Simulation summary

cubic In2O3, Re_{In} center, In site, CN = 6 (O), d_avg = 2.19 Å, M = 1 μB (q = +3), 2 μB (q = +2); DD-r2SCAN (remark: the host also self-traps holes; from an extrapolated curve; such barriers missed their lab check, and real ones can be far lower); classical hole-capture energy barrier from the crossing of the configuration-coordinate curves, initial charge +2: 0.18 eV
bare α-Al2O3(0001) slab, ordered monolayer of the phosphonic acid C7H9O3P (R-PO(OH)2 → RPO3H* + H*, R = benzyl, H* on a surface anion), coverage 5.11 molecules nm⁻², 2 per surface cell; rev-vdW-DF2 (remark: this kind of calculation missed its lab check; such changes were mostly too negative; protons moved, so the layer isn't quite the equation's product; the molecules pull a cation off the surface, and may etch it); vacuum level shift ΔE_vac on coating, excluding band bending: -0.80 eV
amorphous phase of InGaZnO4 (270 K/ps quench), H on metal at an O vacancy holding one H (charge -1; with two electrons trapped on metals); LAK on r2SCAN geometries (remark: such values missed their lab check, which had only other elements; a learned potential made the glass; most sites may ionize in a larger cell; some sites aren't minima in HSE06; some sites include a lasting rearrangement of the glass; most sites are probably less stable than at charge +1); mean absolute value of C_Q(H-2) over the 3 sites bonded to 2 Zn: 0.071 MHz
amorphous multicomponent oxide with In, Ga and Zn cations in a mole ratio of 1:1:4, O atom (bonded to 2 Ga and 1 Zn at 1.83 to 1.95 Å), no defects, quench #5; r2SCAN with semicore states (remark: such values missed their lab check; a learned potential made the glass; the sign means little, as η is near 1); NQCC C_Q for ¹⁷O: -3.77 MHz
GaAl7N8 (Cm), Pb on Al's site, an ordered alloy, on the 2a site with 4 N neighbours at a mean 1.90 Å; HSE06 hybrid DFT (remark: spin-orbit coupling matters here, and is left out; a charge may not be stable; the host's gap may be too narrow; this method missed its lab check); donor level (+/0) above E_v: 3.38 eV; donor level (+/0) below E_c: 1.84 eV; acceptor level (0/-) above E_v: 3.56 eV; acceptor level (0/-) below E_c: 1.67 eV
TiC (Fm-3m), Fe hopping between interstitial positions; r2SCAN meta-GGA; Q_B(Fe, TS) from Bader charge analysis: 0.37 e; magnetic moment of Fe at the transition state: 0 Bohr magnetons; saddle-point relaxation volume: 16.6 Å³; d_min(Fe-C) at the TS: 1.79 Å; d_min(Fe-Ti) at the TS: 1.86 Å
dissociation of adsorbed N2H4 into 2 adsorbed NH2 on Rh(211) at a Cp precoverage of 1.7 nm⁻², slab area 1.78 × 10⁻¹⁴ cm² per cell; optB88-vdW//rev-vdW-DF2 (remark: not checked against measurements; the search may have missed a lower arrangement of the layer); ΔE of reaction with adsorbates at infinite separation: -2.27 eV
cubic Y2O3 (Ia-3), Bi_{Y} center, Y site in a shell of 6 O, mean radius 2.28 Å, charge states -1 and -2 with net moments of 1 μB and 0 μB respectively, the -1 state being metastable; HISS (remark: one charge is never the lowest (negative U)); mass-weighted atomic displacement between the relaxed -1 and -2 charge states: 4.23 amu^½ Å; maximum atomic displacement between charge states -1 and -2: 0.26 Å
CdTe, Ag_{Cd}-P_{Te} pair, charge +2, atom: Te with 1 P at 2.58 Å and 3 Cd at 2.86 to 2.96 Å, 2.6 Å from the defect; r2SCAN ΔSCF (remark: such values missed their lab check, which had only other elements); Te 3d core-level binding energy shift from the defect-free crystal: 1.01 eV; initial-state component of the tellurium 3d XPS chemical shift, referenced to the defect-free host: 1.08 eV; final-state term of the Te 3d CLS (referenced to the defect-free bulk): -0.07 eV
glassy Ga2O3, O atom (bonded to 3 Ga; 1.69 Å from the defect) at interstitial H (charge -1; as a hydroxyl; nearest metals Ga at 2.4 Å, Ga at 2.5 Å, Ga at 2.7 Å, Ga at 2.7 Å and Ga at 2.8 Å); r2SCAN meta-GGA (remark: not checked against measurements; a learned potential made the glass; metals trap two of the electrons; without the cell's charged background, about 0.2 eV higher per unit of positive charge; with the core hole its sign may differ); initial-state O 1s core-level shift (CLS) from the mean O binding energy in the defect-free film: 0.21 eV; change in the atom's initial-state O 1s binding energy on introducing the defect: 0.24 eV
HfO2 (Pca21), Mg_{Hf}-Ta_{Hf} pair, charge -2, spin 1/2, about C1 symmetry, nucleus: O with 3 Hf at 2.11 to 2.20 Å and 1 Ta at 2.24 Å, 2.24 Å from the atom with the most spin; PBEsol on HSE06 geometries (remark: the electron may be partly the host's own); isotropic ¹⁷O hyperfine constant A_iso: 0.48 MHz; anisotropic part b of the ¹⁷O hyperfine interaction (A∥ = a_iso + 2b): -4.07 MHz; ¹⁷O nuclear quadrupole coupling e²Qq/h: -0.75 MHz; integrated spin magnetization in the atom's Voronoi volume: 0.046 electrons
1T-HfS2 (P-3m1), Ba_{Hf} center, growth conditions chosen to minimise the dopant's formation energy, chemical potentials of -5.23 eV (Ba) and -5.1 eV (Hf) referenced to the elements; r2SCAN+rVV10 with HSE06 band edges (remark: not converged with the cell's size; a lower state may be missing; not checked against measurements); formation energy at the VBM for charge state -1: 4.63 eV
clean Ru(0001), C atom (in C6H18HfN3; bonded to 3 H and N; C-N 1.44 Å) of the adsorbed product of the step Hf(NMe2)4 → Hf(NMe2)3* + NMe2*, adsorption density 0.99 nm⁻²; PBEsol ΔSCF on r2SCAN+rVV10 geometries (remark: not checked against measurements; the product may have lower forms; the hole is probably overscreened in this small cell; a charge-transfer final state, so the main line may lie higher); core-level C 1s binding-energy shift (relative to C bonded to 3 H and N in gaseous Hf(NMe2)4, a mean over 8 such atoms, after adding the adsorbate-free surface's work function): -0.10 eV
amorphous In-Ga-O with In:Ga = 1:1, O atom (bonded to 1 In and 2 Ga; 2.72 Å from the defect) at an O vacancy with one H 2.5 Å away (charge -1; as H on metal; the missing O was bonded to 3 In; the metals nearest to the vacant site are In at 1.6 Å, In at 1.9 Å, In at 2.2 Å, Ga at 3.2 Å and In at 3.5 Å); HSE06 on r2SCAN geometries (remark: such values missed their lab check; a learned potential made the glass; metals trap two of the electrons, and in HSE06 such forms are almost never as stable as charge +1); NQCC C_Q for ¹⁷O: 6.69 MHz
amorphous-state ZrF4, reaction ZrH4* → Zr vacancy + ZrH4(g) at a top Zr atom (originally bonded to 6 F), A = 1.39 nm² per surface cell; RPBE//r2SCAN+rVV10 (remark: not checked against measurements; one site of one small amorphous model); desorption energy of the etching product: 2.94 eV
a CuInP2S6-type monolayer of CuBiP2Se6 at the transition state of uniform reversal with its dipole opposite to the polar form's, the polar form is taken with its dipole pointing up, in an applied vertical field D/ε0, positive upward, atoms held fixed; r2SCAN+rVV10 (remark: not checked against measurements); energy relative to its polar form at 2 V/nm: 91.55 meV per 10-atom cell
clean Ir(111), band of the bend of CH bonded to two C, Ir and Pt (mixed with the C-C stretch of CH bonded to two C, Ir and Pt; C-C stretch of C bonded to three C and Pt; the highest in wavenumber of 5 such; one mode per cell) at the reacting site after the step Pt(MeCp)Me3 → C9H15Pt* + H* (Pt(MeCp)Me3 dissociates at a C-H bond of the ring's methyl), A_cell = 1.0 nm²; r2SCAN+rVV10 (remark: not checked against measurements; the product may have lower forms); surface-normal component of the infrared intensity per cell: 0.0 km/mol
Al(C2H5)2Cp adsorbed on Al-terminated Ni2Al3(10-11); detailed balance with unit sticking on r2SCAN+rVV10//rev-vdW-DF2 (remark: the same calculation in rev-vdW-DF2 missed its lab check on binding energies; an adsorbate's ring lies on the surface, and has nearly left its metal; some starts fell apart, so it may be short-lived); log10 of the desorption rate constant in s⁻¹ at 200 °C: -4.0; log10 of the desorption rate constant in s⁻¹ at 300 °C: 0.0; log10 of the desorption rate constant in s⁻¹ at 400 °C: 2.7
the gas-phase protolysis Ta(CH3O)5 + HCl → Ta(CH3O)4Cl + CH3OH; ωB97X-D3(BJ); r(Ta–Cl) for the bond formed in the first product: 2.39 Å; Mayer bond order (MBO) of the newly formed Ta–Cl bond in the first product: 0.93; q_Ta (Hirshfeld, product 1): 0.82 e; new H–O bond length in the second product: 0.96 Å; Mayer bond order (MBO) of the newly formed H–O bond in the second product: 0.98
clean W(110), ordered monolayer of the carboxylic acid C13H23F3O2 (R-COOH → RCOO* + ½ H2, R = 12,12,12-trifluorododecyl); BEEF-vdW on rev-vdW-DF2 geometries (remark: not checked against measurements; a small difference, which magnifies errors; at one density or more, a carboxylate has bent over, and binds through its carbon too); differential reaction energy per molecule from 3.54 to 4.04 molecules/nm² (negative = favorable): -2.6 eV; differential reaction energy per molecule from 4.04 to 4.72 molecules/nm² (negative = favorable): -1.1 eV
fluorinated silica glass (SiOF) at 7 at.% F (simulated as Si36F8O68), reaction Si-F + H2S → Si-SH + HF of one molecule with one Si-F bond, attack at a single representative 1.58 Å bond, on a four-coordinate Si with F at 1.58 Å and O at 1.61, 1.61 and 1.61 Å, departing F bound to 1 Si; rev-vdW-DF2 on r2SCAN+rVV10 geometries (remark: the same calculation in r2SCAN+rVV10 missed its lab check on reaction energies; the glass is a bond-switching model); energy of reaction (referenced to the free gas and pristine glass, with the byproduct desorbed to the gas phase, negative when favorable): 0.90 eV
amorphous Ga-Zn oxide (Ga:Zn = 1:5), O atom (bonded to 4 Zn; 3.85 Å from the defect) at interstitial H (charge -1; as a hydroxyl; nearest metals Ga at 2.3 Å, Zn at 2.6 Å, Zn at 2.7 Å, Ga at 2.7 Å and Ga at 3.4 Å); r2SCAN meta-GGA (remark: not checked against measurements; a learned potential made the glass; metals trap two of the electrons, and in HSE06 such forms are almost never as stable as charge +1; without the cell's charged background, about 0.2 eV higher per unit of positive charge; with the core hole its sign may differ); initial-state O 1s core-level shift (CLS) from the mean O binding energy in the defect-free film: -0.18 eV; change in the atom's initial-state O 1s binding energy on introducing the defect: -0.21 eV
bare cubic TaN(100), distorted, surface Ta atom (bonded to 5 N, and to 2 C of the adsorbate; 0.6 Å below the adsorbate-free surface's top heavy atom) beside intact adsorbed thiophene, coverage 0.65 per nm²; r2SCAN ΔSCF on r2SCAN+rVV10 geometries (remark: its lab check passed, but had no case like this; the thin slab distorts; the surface is metastable, as it has a lower form; the slab is probably too thin, so it may be 0.4 eV off); XPS chemical shift of Ta 4f7/2 from the substrate component: -0.09 eV; Ta 4f7/2 XPS shift due to initial-state effects, measured from the substrate's own peak: -0.16 eV; final-state term of ΔE_B(Ta 4f7/2) relative to the substrate peak: 0.07 eV
a shorted capacitor of polar (Pca21) Hf0.5Zr0.5O2 (001) between O-ended RuO2(100) electrodes, 8 cation planes thick, ordered alloy, rutile RuO2 strained to fit the film, abrupt single-domain model, polarization counted from cubic fluorite, with 1/2 N added for each outermost cation at its top interface; PBEsol on r2SCAN+rVV10 geometries (remark: not checked against measurements; an energy is sensitive to spin); energy difference between polarization states (up minus down): -0.55 J/m^2